Calculated properties

1. Cs2NpSnS4 (#10): r2SCAN+rVV10 electron effective mass 6.80 electron masses
2. KNaSeO4 (I-4): DFT-r2SCAN electron mass (in the ab plane) 0.64 m_e, electron mass (along c) 0.62 m_e
3. Hf2ZrAgN (P4/mmm): DFT-r2SCAN resistivity times mean free path along worst axis 15.8 ×10⁻¹⁶ Ω m²
4. Tl2V8O21 (#12): DFT-r2SCAN field gradient Vzz (Tl) 5.57 ×10²¹ V/m², field gradient's asymmetry (Tl) 0.80
5. Mn2PtGe (#123): DFT-r2SCAN elastic constant (C11) 182 GPa, elastic constant (C12) 96.3 GPa, elastic constant (C13) 103 GPa, elastic constant (C33) 215 GPa, elastic constant (C44) 72.6 GPa, elastic constant (C66) 52.5 GPa
6. KPbScCl6 (P-31c): r2SCAN + spin-orbit coupling valence spin splitting 0.00 meV, valence spin splitting coefficient α 0.00 eV Å, conduction spin splitting 0.00 meV, conduction spin splitting coefficient α 0.00 eV Å
7. PtSnS4 (#10): r2SCAN+rVV10 shifted to the HSE06 gap refractive index at 589 nm (nearly perpendicular to the ab plane) 3.39, refractive index at 589 nm (at 4° from a) 3.61, refractive index at 589 nm (along b) 3.82
8. ScPd6Al5 (Cmmm): DFT-r2SCAN permittivity at 633 nm (ε1) -3.3, permittivity at 633 nm (ε2) 11